First-principles data

surface decomposition of WO2Cl2* to WO2Cl* + Cl* on the Si termination of tetragonal-phase WSi2(112) was studied in rev-vdW-DF2 (remark: it probably has a faster way to split), where its r(W···Cl) of the scissile bond in the transition structure equals 4.03 angstrom, its magnitude of the TS imaginary frequency with the slab atoms held fixed equals 8 cm^-1, its total net Bader charge of the adsorbed species in the TS geometry equals -1.46 e and its ZPE correction to the forward barrier equals -0.01 eV.